Relaxed structures from a DFT study of Te on P's site next to a vacancy of P in GaP (F-43m)

They can include metastable forms and reference structures, such as a clean host or a free molecule. Learned potentials proposed many of the starting structures, and made any amorphous part.

A periodic cell (Ga128P126Te), relaxed in HSE06:
255
Lattice="-10.9302 10.9302 10.9302 10.9302 -10.9302 10.9302 10.9302 10.9302 -10.9302" pbc="T T T"
Ga 10.899 8.267 -8.166
P 12.278 6.875 -6.866
P 9.542 9.62 -6.809
Ga 8.203 8.199 -5.471
Ga 8.187 13.664 -5.454
P 4.112 6.819 -4.112
P 9.581 6.815 -4.137
P 15.006 6.833 -4.127
P 6.83 9.557 -4.098
P 6.81 15.034 -4.077
Ga 8.216 5.462 -2.76
Ga 13.65 5.463 -2.755
Ga 10.936 8.186 -2.756
Ga 5.516 13.546 -2.784
Ga 2.742 5.457 -2.744
Ga 5.469 8.182 -2.736
Ga 2.721 10.911 -2.688
Ga 8.204 10.911 -2.727
P 6.853 1.387 -1.379
P 17.744 1.382 -1.378
P 4.125 4.096 -1.392
P 9.578 4.103 -1.38
P 15.012 4.095 -1.382
P 6.844 6.819 -1.38
P 12.3 6.832 -1.376
P 4.093 9.53 -1.361
P 9.572 9.546 -1.372
P 1.319 12.239 -1.315
P 6.835 12.261 -1.337
P 1.361 17.85 -1.342
Te 3.884 14.925 -1.151
Ga 0.003 0.027 0.003
Ga 5.486 0.041 -0.001
Ga 10.938 0.006 -0.002
Ga 16.394 0.005 -0.003
Ga 2.746 2.744 -0.014
Ga 8.217 2.744 -0.006
Ga 13.657 2.732 -0.006
Ga 19.114 2.741 -0.01
Ga 5.476 5.457 -0.01
Ga 10.933 5.47 -0.007
Ga 16.372 5.452 -0.009
Ga 2.722 8.169 0.01
Ga 8.195 8.192 -0.004
Ga 5.421 10.911 0.011
Ga 10.926 10.926 -0.003
Ga 8.187 13.669 0.013
Ga 0.369 16.477 0.356
Ga 2.077 13.376 0.655
P 12.297 -1.365 1.368
P 17.767 -1.354 1.367
P 1.365 -1.335 1.367
P 6.834 -1.34 1.369
P 4.108 1.389 1.369
P 9.572 1.371 1.366
P 15.022 1.367 1.366
P 1.371 4.101 1.362
P 6.842 4.099 1.364
P 12.292 4.098 1.365
P 17.745 4.098 1.364
P 4.108 6.811 1.367
P 9.565 6.832 1.366
P 15.014 6.824 1.363
P 1.358 9.532 1.374
P 6.819 9.555 1.367
P 4.048 12.239 1.413
P 9.553 12.291 1.367
P 6.822 15.023 1.399
P -1.332 17.805 1.385
Ga 2.377 16.478 2.363
Ga 0.211 13.484 2.521
Ga 5.454 -2.686 2.749
Ga 10.929 -2.724 2.741
Ga 2.73 0.027 2.73
Ga 8.205 0.015 2.743
Ga 13.665 -0.004 2.737
Ga 19.113 0.028 2.734
Ga -0.002 2.742 2.734
Ga 5.479 2.743 2.744
Ga 10.935 2.731 2.738
Ga 16.379 2.737 2.734
Ga 2.746 5.453 2.745
Ga 8.208 5.458 2.734
Ga 13.646 5.469 2.733
Ga -0.003 8.167 2.736
Ga 5.482 8.162 2.741
Ga 10.922 8.206 2.734
Ga 8.172 10.935 2.734
Ga 5.373 13.678 2.74
Ga -2.664 16.383 2.715
Ga 2.763 10.829 2.798
P -1.197 14.964 3.93
P 3.89 15.101 3.904
P 12.297 -4.099 4.098
P 9.561 -1.36 4.112
P 15.035 -1.384 4.091
P 4.094 -1.328 4.109
P 1.368 1.387 4.108
P 6.844 1.381 4.116
P 12.296 1.361 4.11
P 17.741 1.379 4.109
P -1.376 4.098 4.109
P 4.126 4.104 4.128
P 9.566 4.093 4.104
P 15.011 4.101 4.104
P 1.368 6.81 4.11
P 6.853 6.814 4.115
P 12.288 6.839 4.105
P -1.372 9.53 4.104
P 4.127 9.49 4.141
P 9.551 9.571 4.102
P 1.382 12.206 4.126
P -4.082 12.292 4.084
P 6.791 12.312 4.083
P -4.061 17.745 4.082
Ga 5.344 16.388 5.35
Ga 2.725 -2.719 5.443
Ga -2.634 13.661 5.366
Ga 2.72 13.675 5.402
Ga 8.166 13.667 5.45
Ga -5.438 16.392 5.447
Ga 0.018 16.383 5.397
Ga 8.18 -2.737 5.46
Ga 13.666 -2.738 5.468
Ga -0.002 0.028 5.48
Ga 5.467 0.019 5.475
Ga 10.929 0.005 5.491
Ga 16.39 -0.02 5.458
Ga 2.743 2.741 5.479
Ga 8.213 2.737 5.497
Ga 13.65 2.739 5.475
Ga -0.003 5.455 5.478
Ga 5.511 5.453 5.513
Ga 10.916 5.469 5.467
Ga 16.375 5.461 5.466
Ga -2.739 8.18 5.471
Ga 2.739 8.152 5.495
Ga 8.203 8.193 5.483
Ga -5.455 10.941 5.457
Ga -0.006 10.883 5.482
Ga 5.463 10.924 5.467
P 9.548 -4.117 6.81
P 1.365 -1.354 6.826
P 6.825 -1.364 6.829
P 12.295 -1.376 6.844
P 14.999 1.331 6.828
P 4.111 1.382 6.849
P 1.368 4.098 6.848
P 12.264 4.093 6.841
P -1.373 6.82 6.844
P 1.372 9.532 6.846
P -4.093 9.569 6.826
P 6.834 9.566 6.838
P -1.351 12.292 6.814
P 4.083 12.309 6.798
P 9.546 12.311 6.818
P -4.034 15.018 6.766
P 1.365 15.028 6.8
P 6.756 15.042 6.759
P -1.377 1.379 6.852
P 9.58 1.382 6.872
P 6.904 4.112 6.907
P 4.117 6.807 6.862
P 9.578 6.836 6.86
Ga 13.537 5.6 8.117
Ga 8.15 -5.477 8.151
Ga 10.922 -2.768 8.18
Ga 5.452 -2.74 8.179
Ga 2.736 0.005 8.199
Ga 8.195 -0.006 8.2
Ga -0.001 2.737 8.214
Ga 5.492 2.736 8.217
Ga -2.734 5.461 8.218
Ga 2.741 5.452 8.221
Ga -5.468 8.228 8.201
Ga 0.001 8.183 8.213
Ga 5.484 8.19 8.211
Ga 10.914 8.244 8.208
Ga -2.725 10.941 8.187
Ga 2.735 10.932 8.182
Ga 8.187 10.95 8.196
Ga -5.423 13.675 8.156
Ga 0.012 13.665 8.178
Ga 5.445 13.667 8.171
Ga 10.923 2.748 8.29
Ga 8.313 5.457 8.319
P 9.535 -6.827 9.537
P 6.801 -4.123 9.546
P 9.522 -1.441 9.536
P -6.807 9.636 9.54
P 12.294 -9.541 9.555
P 12.296 -4.119 9.555
P 4.104 -1.363 9.559
P 1.367 1.367 9.571
P 6.865 1.378 9.58
P -1.371 4.101 9.582
P 4.115 4.095 9.581
P 1.37 6.824 9.579
P 6.859 6.833 9.587
P -4.089 6.862 9.562
P -1.359 9.574 9.56
P 4.104 9.567 9.558
P 9.554 9.603 9.569
P 1.369 12.296 9.553
P 9.758 4.17 9.773
Ga 10.917 -5.478 10.917
Ga 8.168 -2.778 10.924
Ga 2.731 -2.728 10.923
Ga 10.865 -0.102 10.9
Ga 5.481 0.002 10.928
Ga 2.739 2.732 10.936
Ga 8.261 2.745 10.943
Ga -0.001 5.469 10.947
Ga 5.488 5.463 10.943
Ga -2.722 8.226 10.939
Ga 2.74 8.202 10.932
Ga 8.22 8.211 10.938
Ga -8.161 8.287 10.893
Ga -5.385 5.6 11.056
P 9.555 -9.543 12.295
P 9.553 -4.121 12.295
P 1.365 -1.365 12.296
P 6.817 -1.399 12.291
P 9.537 1.276 12.281
P 4.109 1.365 12.294
P 1.368 4.098 12.301
P 6.863 4.098 12.298
P -1.373 6.839 12.305
P 4.109 6.832 12.293
P -6.856 6.919 12.302
Ga 8.185 -5.476 13.665
Ga 5.45 -2.748 13.662
Ga 2.734 0.006 13.655
Ga 8.181 -0.047 13.668
Ga -0.006 2.731 13.658
Ga 5.485 2.734 13.651
Ga -2.734 5.469 13.677
Ga 2.739 5.47 13.66
Ga 5.488 8.186 13.657
P 6.819 -4.11 15.035
P 4.103 -1.356 15.022
P 1.366 1.371 15.021
P -1.371 4.093 15.027
P 4.113 4.103 15.015
P -4.127 6.836 15.015
Ga 2.723 -2.705 16.385
Ga -0.01 0.015 16.388
Ga 2.738 2.744 16.377
Ga -0.002 5.458 16.385
P 4.111 1.387 17.74
P 4.1 -4.068 17.752
P 1.363 -1.34 17.759
P 1.368 4.099 17.751
Ga 2.733 0.041 19.107
Ga -0.011 2.743 19.114

A periodic cell (Ga128P126Te, charge +2), relaxed in DD-r2SCAN (10.7% exact exchange):
255
Lattice="-10.8878 10.8878 10.8878 10.8878 -10.8878 10.8878 10.8878 10.8878 -10.8878" pbc="T T T"
P 6.79 12.281 -6.781
Te 9.704 9.602 -6.627
Ga 8.026 8.059 -5.319
P 9.51 6.741 -4.075
P 4.077 6.801 -4.078
P 14.985 6.78 -4.057
P 4.082 12.255 -4.082
P 6.771 9.541 -4.042
Ga 2.714 5.44 -2.714
Ga 8.128 5.381 -2.676
Ga 13.598 5.397 -2.733
Ga 5.411 8.161 -2.695
Ga 8.173 10.916 -2.729
Ga 5.452 13.612 -2.727
Ga 2.729 16.328 -2.729
Ga 10.645 7.938 -2.47
P 1.361 1.367 -1.361
P 6.802 1.356 -1.357
P 17.699 1.363 -1.356
P 4.078 4.08 -1.355
P 14.973 4.08 -1.358
P 1.358 6.799 -1.351
P 6.796 6.8 -1.354
P 6.81 12.254 -1.359
P 4.088 14.968 -1.365
P 1.366 17.689 -1.366
P 9.527 4.055 -1.345
P 12.274 6.78 -1.346
P 4.069 9.532 -1.35
P 9.507 9.56 -1.327
Ga 5.439 0 0.002
Ga 10.886 -0.006 0.007
Ga 16.33 0.006 -0.002
Ga 2.716 2.724 0.008
Ga 8.157 2.703 0.017
Ga 13.61 2.714 0.001
Ga -0.003 5.439 0.015
Ga 5.433 5.436 0.012
Ga 10.869 5.411 0.031
Ga 8.137 8.147 0.034
Ga 2.711 8.167 0.005
Ga 5.445 10.888 -0.004
Ga 2.732 13.597 -0.013
P -1.338 1.393 1.347
P 1.358 14.953 1.348
P 6.812 -1.353 1.357
P 12.25 -1.36 1.367
P 17.699 -1.369 1.368
P 4.084 1.366 1.367
P 9.529 1.355 1.37
P 14.976 1.363 1.368
P 1.359 4.07 1.385
P 6.807 4.083 1.363
P 12.256 4.075 1.37
P 4.081 6.813 1.359
P 9.529 6.803 1.37
P 1.354 9.527 1.362
P 6.8 9.534 1.369
P 4.086 12.244 1.358
Ga 18.967 0.134 2.636
Ga 0.124 18.947 2.582
Ga 10.89 -2.716 2.731
Ga 16.317 -2.716 2.73
Ga 2.714 0.028 2.729
Ga 8.169 0 2.732
Ga 13.605 0.004 2.723
Ga 5.445 2.731 2.726
Ga 10.884 2.717 2.731
Ga 16.317 2.748 2.722
Ga -2.723 5.45 2.722
Ga 8.163 5.44 2.732
Ga 2.718 5.46 2.719
Ga 13.606 5.46 2.719
Ga -0.008 8.169 2.721
Ga 5.44 8.165 2.728
Ga 10.89 8.168 2.731
Ga 2.724 10.88 2.716
Ga 8.175 10.888 2.726
Ga 0 13.59 2.715
Ga 5.461 13.591 2.714
Ga -2.72 16.316 2.725
Ga 2.767 16.269 2.684
Ga 0.007 2.713 2.774
P 6.813 -4.085 4.085
P 12.249 -4.084 4.084
P 9.528 -1.358 4.089
P 14.963 -1.36 4.088
P 4.116 -1.328 4.064
P 6.806 1.368 4.083
P 12.25 1.361 4.088
P -1.353 4.095 4.092
P 4.11 4.129 4.068
P 9.528 4.083 4.087
P 14.964 4.099 4.083
P 1.358 6.814 4.082
P 6.816 6.818 4.084
P 12.248 6.808 4.086
P -1.38 9.531 4.065
P 4.084 9.529 4.084
P 9.532 9.53 4.085
P 1.359 12.237 4.078
P 6.813 12.243 4.085
P 4.098 14.943 4.084
P -1.364 14.954 4.08
P 1.368 17.629 4.067
P 1.402 1.362 4.154
Ga 2.973 -2.95 5.202
Ga 10.889 -5.444 5.446
Ga 8.175 -2.72 5.446
Ga 13.603 -2.726 5.449
Ga 10.889 0 5.449
Ga 16.314 0.001 5.442
Ga 8.167 2.727 5.45
Ga 13.608 2.728 5.442
Ga 2.768 2.789 5.422
Ga -5.43 5.439 5.442
Ga 10.889 5.444 5.446
Ga 5.458 5.468 5.449
Ga -2.723 8.169 5.437
Ga 2.722 8.17 5.444
Ga 8.174 8.172 5.447
Ga -0.01 10.878 5.434
Ga 5.45 10.882 5.443
Ga -2.73 13.59 5.445
Ga 2.73 13.579 5.436
Ga 5.474 16.299 5.426
Ga 5.466 0.025 5.47
Ga -2.671 2.713 5.452
Ga 0.009 5.458 5.454
Ga 0.006 16.268 5.451
Ga 0.562 0.083 6.006
P 6.813 -6.813 6.813
P 12.248 -6.804 6.806
P 9.529 -4.08 6.805
P 6.811 -1.358 6.805
P 12.247 -1.364 6.809
P -1.291 1.362 6.846
P 4.073 1.384 6.787
P 9.526 1.361 6.804
P -4.06 4.07 6.803
P 1.367 4.095 6.812
P 6.8 4.086 6.804
P 12.249 4.083 6.805
P -6.796 6.799 6.802
P -1.362 6.814 6.803
P 4.086 6.816 6.808
P 9.527 6.804 6.805
P -4.082 9.527 6.799
P 1.356 9.528 6.801
P 6.81 9.528 6.807
P -1.367 12.237 6.803
P 4.088 12.239 6.808
P 1.362 14.932 6.806
P -4.096 14.953 6.802
Ga 2.543 0.044 7.988
Ga 10.885 -8.16 8.165
Ga 8.162 -5.428 8.163
Ga 5.437 -2.686 8.169
Ga 10.888 -2.725 8.173
Ga 8.171 0.004 8.17
Ga 13.607 0.001 8.162
Ga 5.44 2.731 8.174
Ga 10.89 2.718 8.16
Ga -0.023 2.789 8.212
Ga 8.165 5.444 8.165
Ga -2.726 5.46 8.163
Ga 2.723 5.459 8.168
Ga -5.439 8.167 8.156
Ga -0.001 8.17 8.167
Ga 5.447 8.171 8.168
Ga 10.893 8.162 8.16
Ga -2.728 10.88 8.169
Ga 2.721 10.881 8.165
Ga 8.166 10.892 8.162
Ga -5.457 13.597 8.176
Ga -0.009 13.579 8.175
Ga 5.445 13.602 8.167
P 3.957 -1.326 9.402
P 9.526 -6.789 9.521
P 6.787 -4.068 9.519
P 9.525 -1.362 9.527
P 1.343 1.384 9.517
P 6.793 1.359 9.518
P 12.247 1.358 9.523
P 4.083 4.094 9.527
P 9.52 4.071 9.517
P -4.086 6.813 9.525
P 1.363 6.816 9.531
P 6.807 6.808 9.529
P -6.794 9.532 9.513
P -1.361 9.529 9.528
P 4.086 9.528 9.531
P 9.531 9.528 9.52
P 1.364 12.239 9.533
P -1.376 4.129 9.555
Ga 5.378 0.004 10.823
Ga 8.165 -8.14 10.874
Ga 5.441 -5.433 10.885
Ga 2.725 -2.686 10.882
Ga 8.157 -2.716 10.885
Ga 0.025 0.025 10.911
Ga 10.887 -0.002 10.885
Ga -2.719 2.731 10.89
Ga 2.729 2.731 10.884
Ga 8.159 2.716 10.885
Ga -5.432 5.436 10.877
Ga 5.446 5.45 10.89
Ga 10.894 5.422 10.861
Ga 0.005 5.468 10.903
Ga -8.139 8.161 10.856
Ga -2.717 8.165 10.885
Ga 2.723 8.171 10.892
Ga 8.173 8.172 10.874
P 6.802 -6.796 12.247
P 4.074 -4.068 12.232
P 9.519 -4.079 12.247
P 6.76 -1.354 12.204
P 4.073 1.359 12.238
P 9.518 1.356 12.241
P 1.36 4.086 12.244
P 6.803 4.082 12.248
P -6.798 6.8 12.241
P 9.521 6.778 12.226
P -9.486 9.541 12.216
P 1.36 -1.358 12.255
P -1.361 1.368 12.25
P -4.081 4.083 12.252
P -1.361 6.818 12.26
P 4.085 6.808 12.252
Ga 5.44 -2.716 13.601
Ga 2.725 0.004 13.616
Ga 8.138 -0.004 13.583
Ga 0.005 2.727 13.611
Ga 5.441 2.716 13.603
Ga -2.712 5.44 13.607
Ga 2.72 5.444 13.61
Ga -5.41 8.147 13.582
P 6.802 -4.079 14.964
P 4.083 -1.362 14.969
P 1.36 1.361 14.971
P 6.797 1.356 14.963
P -1.358 4.083 14.972
P 4.073 4.071 14.965
P 6.782 6.778 14.966
Ga 2.729 -2.725 16.332
Ga 0.005 0 16.333
Ga 5.441 -0.002 16.332
Ga -2.713 2.717 16.328
Ga 2.716 2.718 16.334
Ga 5.417 5.422 16.338
P 1.365 -1.364 17.692
P -1.357 1.361 17.694
P 4.079 1.358 17.691
Ga 2.718 0.001 19.051
Ga -0.002 0.001 21.759

A periodic cell (Ga128P126Te), relaxed in DD-r2SCAN (10.7% exact exchange):
255
Lattice="-10.8878 10.8878 10.8878 10.8878 -10.8878 10.8878 10.8878 10.8878 -10.8878" pbc="T T T"
Ga 10.853 8.238 -8.131
P 12.228 6.851 -6.837
P 9.502 9.584 -6.78
Ga 8.169 8.168 -5.448
Ga 8.152 13.612 -5.431
P 4.094 6.793 -4.093
P 9.541 6.789 -4.119
P 14.945 6.807 -4.109
P 6.801 9.521 -4.079
P 6.781 14.977 -4.059
Ga 5.494 13.492 -2.772
Ga 2.729 5.436 -2.731
Ga 8.182 5.441 -2.747
Ga 13.595 5.442 -2.742
Ga 5.445 8.151 -2.724
Ga 10.891 8.154 -2.743
Ga 2.708 10.869 -2.675
Ga 8.17 10.868 -2.714
P 6.824 1.383 -1.371
P 17.672 1.377 -1.371
P 4.107 4.08 -1.385
P 9.539 4.088 -1.373
P 14.951 4.079 -1.374
P 6.815 6.793 -1.373
P 12.25 6.806 -1.369
P 4.075 9.493 -1.353
P 9.532 9.509 -1.365
P 1.31 12.19 -1.307
P 6.806 12.214 -1.329
P 1.352 17.783 -1.334
Te 3.868 14.87 -1.146
Ga 0 0.028 0.005
Ga 5.463 0.042 0.001
Ga 10.893 0.006 0
Ga 16.328 0.006 -0.001
Ga 2.733 2.734 -0.012
Ga 8.182 2.735 -0.004
Ga 13.601 2.722 -0.004
Ga 19.037 2.731 -0.008
Ga 5.453 5.436 -0.008
Ga 10.889 5.449 -0.005
Ga 16.305 5.432 -0.007
Ga 2.709 8.137 0.012
Ga 8.16 8.161 -0.002
Ga 5.397 10.869 0.014
Ga 10.881 10.884 0
Ga 8.153 13.617 0.015
Ga 0.366 16.416 0.36
Ga 2.071 13.327 0.65
P 12.247 -1.359 1.365
P 1.357 -1.328 1.364
P 6.805 -1.334 1.366
P 17.696 -1.348 1.364
P 4.089 1.384 1.366
P 9.532 1.366 1.363
P 14.961 1.362 1.363
P 1.363 4.085 1.358
P 6.813 4.084 1.361
P 12.242 4.083 1.362
P 17.673 4.083 1.361
P 4.089 6.785 1.364
P 9.526 6.806 1.363
P 14.953 6.798 1.36
P 1.35 9.493 1.371
P 6.79 9.518 1.364
P 12.245 9.529 1.362
P 4.028 12.19 1.412
P 9.513 12.243 1.363
P 6.794 14.965 1.397
P -1.33 17.738 1.382
Ga 2.362 16.416 2.355
Ga 0.217 13.432 2.505
Ga 5.431 -2.674 2.741
Ga 10.884 -2.713 2.733
Ga 2.717 0.028 2.722
Ga 8.171 0.016 2.734
Ga 13.61 -0.003 2.728
Ga 19.036 0.029 2.726
Ga -0.004 2.732 2.726
Ga 5.455 2.733 2.736
Ga 10.89 2.721 2.73
Ga 16.313 2.727 2.726
Ga 2.733 5.432 2.737
Ga 8.174 5.437 2.726
Ga 13.59 5.449 2.725
Ga -0.006 8.135 2.728
Ga 5.459 8.13 2.732
Ga 10.877 8.175 2.725
Ga 8.137 10.893 2.725
Ga 5.35 13.625 2.731
Ga -2.655 16.32 2.706
Ga 2.749 10.784 2.791
P -1.192 14.905 3.914
P 3.872 15.042 3.891
P 12.247 -4.082 4.084
P 9.521 -1.354 4.098
P 14.974 -1.379 4.077
P 4.075 -1.321 4.095
P 1.36 1.383 4.094
P 6.815 1.376 4.103
P 12.246 1.356 4.096
P 17.669 1.375 4.096
P -1.374 4.082 4.095
P 4.108 4.088 4.114
P 9.526 4.078 4.09
P 14.95 4.085 4.09
P 1.36 6.783 4.096
P 6.824 6.787 4.101
P 12.238 6.814 4.091
P -1.369 9.493 4.091
P 4.109 9.452 4.128
P 9.511 9.534 4.088
P -4.068 12.245 4.07
P 1.373 12.158 4.111
P 6.762 12.264 4.069
P -4.047 17.677 4.068
Ga -2.624 13.609 5.346
Ga 5.32 16.325 5.331
Ga 2.711 -2.707 5.424
Ga 8.146 -2.726 5.441
Ga 13.611 -2.727 5.449
Ga 16.323 -0.019 5.439
Ga 10.871 5.449 5.447
Ga 16.309 5.441 5.448
Ga -5.436 10.899 5.438
Ga 5.439 10.882 5.449
Ga 2.706 13.622 5.383
Ga 8.132 13.615 5.431
Ga -5.419 16.329 5.428
Ga 0.015 16.32 5.377
Ga -0.004 0.029 5.461
Ga 5.443 0.02 5.457
Ga 10.884 0.005 5.472
Ga 2.73 2.731 5.46
Ga 8.179 2.727 5.478
Ga 13.594 2.729 5.456
Ga -0.005 5.434 5.459
Ga 5.488 5.433 5.494
Ga -2.731 8.149 5.452
Ga 2.726 8.12 5.477
Ga 8.169 8.162 5.464
Ga -0.008 10.841 5.462
P -4.02 14.96 6.741
P 6.727 14.984 6.735
P 9.508 -4.101 6.785
P 6.796 -1.359 6.805
P 12.245 -1.37 6.819
P 1.357 -1.348 6.802
P 14.939 1.326 6.803
P -1.374 1.375 6.828
P 4.092 1.377 6.825
P 9.54 1.377 6.848
P 1.36 4.083 6.824
P 12.213 4.078 6.816
P -1.37 6.794 6.82
P 4.099 6.781 6.838
P 9.539 6.811 6.835
P -4.08 9.532 6.801
P 1.364 9.495 6.821
P 6.805 9.529 6.814
P -1.348 12.245 6.789
P 4.065 12.261 6.773
P 9.507 12.264 6.794
P 1.357 14.97 6.776
P 6.875 4.096 6.882
Ga 8.115 -5.455 8.122
Ga 5.428 -2.729 8.149
Ga 13.48 5.581 8.087
Ga -5.404 13.622 8.126
Ga 0.009 13.612 8.148
Ga 5.421 13.614 8.141
Ga 10.874 -8.155 8.154
Ga 10.877 -2.758 8.151
Ga 2.723 0.006 8.17
Ga 8.161 -0.006 8.17
Ga -0.004 2.727 8.185
Ga 5.468 2.726 8.188
Ga -2.726 5.441 8.188
Ga 2.728 5.432 8.192
Ga -5.45 8.197 8.171
Ga -0.002 8.152 8.183
Ga 5.46 8.159 8.182
Ga 10.869 8.214 8.179
Ga -2.717 10.899 8.157
Ga 2.722 10.89 8.152
Ga 8.153 10.908 8.166
Ga 10.879 2.737 8.26
Ga 8.278 5.437 8.289
P 12.243 -9.503 9.52
P 9.495 -6.8 9.502
P 6.771 -4.107 9.511
P 12.245 -4.103 9.52
P 4.086 -1.357 9.524
P 9.482 -1.436 9.5
P 1.359 1.362 9.536
P 6.836 1.374 9.545
P -1.369 4.085 9.548
P 4.096 4.079 9.547
P -4.076 6.836 9.528
P 1.362 6.798 9.544
P -1.356 9.538 9.525
P 4.085 9.53 9.524
P -6.783 9.6 9.505
P 9.514 9.567 9.534
P 1.361 12.248 9.518
P 6.83 6.807 9.552
P 9.718 4.154 9.737
Ga 10.872 -5.456 10.877
Ga 8.133 -2.768 10.883
Ga 2.718 -2.717 10.883
Ga 10.819 -0.104 10.861
Ga 5.457 0.002 10.888
Ga 2.726 2.722 10.896
Ga 8.227 2.734 10.903
Ga -0.004 5.449 10.907
Ga 5.464 5.442 10.902
Ga -2.714 8.195 10.899
Ga 2.727 8.171 10.891
Ga 8.185 8.181 10.898
Ga -8.131 8.258 10.853
Ga -5.365 5.581 11.018
P 9.515 -9.505 12.25
P 9.513 -4.105 12.25
P 6.789 -1.393 12.246
P 9.498 1.271 12.236
P 4.091 1.361 12.249
P 4.091 6.806 12.248
P 1.36 4.083 12.255
P 6.834 4.082 12.252
P -1.37 6.814 12.26
P -6.832 6.895 12.257
Ga 8.15 -5.454 13.615
Ga 5.426 -2.736 13.611
Ga 2.721 0.006 13.604
Ga 8.147 -0.046 13.618
Ga -0.008 2.721 13.607
Ga 5.461 2.724 13.601
Ga -2.726 5.449 13.627
Ga 2.726 5.449 13.609
Ga 5.465 8.154 13.606
P 6.79 -4.094 14.98
P 4.084 -1.35 14.966
P 1.358 1.366 14.965
P -1.368 4.078 14.971
P 4.095 4.088 14.959
P -4.114 6.811 14.959
Ga 2.71 -2.693 16.323
Ga -0.013 0.016 16.326
Ga 2.725 2.735 16.315
Ga -0.004 5.437 16.323
P 4.081 -4.052 17.686
P 1.356 -1.334 17.692
P 4.093 1.383 17.673
P 1.361 4.084 17.684
Ga 2.72 0.042 19.034
